DFT results

Cu3Mn4O12 (space group Im-3) was studied in HSE06, where its calculated band-gap energy equals 0.2 eV. Within HSE06, BaAg2Ta2O7 (space group I4/mmm, #139) is found to have a calculated band-gap energy of 2.8 eV. Zr6CoPd (space group I4/mmm, #139) was studied in r2SCAN, where its calculated band-gap energy equals 0.0 eV. Within HSE06, Cs4CuP2 (space group R-3m, #166) is found to have a calculated band-gap energy of 0.0 eV. MgZn6Mn12O24 (space group P1, #1) was studied in HSE06, where its calculated band-gap energy equals 2.2 eV. K11LiMn4O16 (space group I-42m) was studied in HSE06, where its calculated band-gap energy equals 3.8 eV. Within HSE06, NaCoPO4 (space group Pnma) is found to have a calculated band-gap energy of 4.9 eV. Within HSE06, C10H10N4O3 (space group C2, #5) is found to have a calculated band-gap energy of 3.4 eV. Na2CeCo3F12 (space group R-3m) was studied in HSE06, where its calculated band-gap energy equals 2.6 eV. LiSbSeS (space group Cc, #9) was studied in HSE06, where its calculated band-gap energy equals 0.3 eV. K3Sm2TbSe6 (space group C2/m, #12) was studied in HSE06 (remark: 4f levels left out), where its calculated band-gap energy equals 2.6 eV. LiAg (space group I4_1/amd, #141) was studied in r2SCAN, where its calculated band-gap energy equals 0.0 eV. Within HSE06, NaHoCdCl6 (space group P-31c) (remark: 4f levels left out) is found to have a calculated band-gap energy of 5.8 eV. C14H12N2O3 (space group P-1) was studied in HSE06, where its calculated band-gap energy equals 3.7 eV. Fr3PdF5 (space group P4/mbm, #127) was studied in HSE06, where its calculated band-gap energy equals 4.7 eV. Within HSE06, C8H16N4O5 (space group P2_1, #4) is found to have a calculated band-gap energy of 5.7 eV. Na2SrHfS4 (space group P2/m, #10) was studied in r2SCAN, where its calculated band-gap energy equals 1.7 eV. Within HSE06, Sb2TeS2 (space group R3m, #160) is found to have a calculated band-gap energy of 1.1 eV. SrRh4Si3 (space group P4/mmm, #123) was studied in r2SCAN, where its calculated band-gap energy equals 0.0 eV. Ag3MnF7 (space group Cm, #8) was studied in HSE06, where its calculated band-gap energy equals 1.0 eV. calcium magnesium pyrophosphate (CaMgP2O7) (space group P-1, #2) was studied in HSE06, where its calculated band-gap energy equals 7.2 eV. Ce2SnS5 (space group Pbam, #55) was studied in r2SCAN, where its calculated band-gap energy equals 0.0 eV. Within HSE06, Na3Dy2BiTe6 (space group C2/m) (remark: 4f levels left out) is found to have a calculated band-gap energy of 2.5 eV. Within HSE06, SmTb2YN4 (space group P2/m, #10) (remark: 4f levels left out) is found to have a calculated band-gap energy of 0.8 eV. Within HSE06, Li4MnTiW2O12 (space group P1, #1) is found to have a calculated band-gap energy of 3.0 eV. Cr3Te2S2 (space group C2/m, #12) was studied in HSE06, where its calculated band-gap energy equals 0.0 eV. HfNb6Mo2 (space group C2/m) was studied in r2SCAN, where its calculated band-gap energy equals 0.0 eV. Within HSE06, C11H12N6O3 (space group Cc) is found to have a calculated band-gap energy of 4.2 eV. LiHgGaF6 (space group P-31c, #163) was studied in HSE06, where its calculated band-gap energy equals 4.8 eV. Within HSE06, C11H20N2O3 (space group P1, #1) is found to have a calculated band-gap energy of 6.4 eV. CaPd3Ti4O12 (space group Im-3, #204) was studied in HSE06, where its calculated band-gap energy equals 2.1 eV. Within HSE06, Ba2Sr6Cu3Co5O24 (space group P2, #3) is found to have a calculated band-gap energy of 0.0 eV.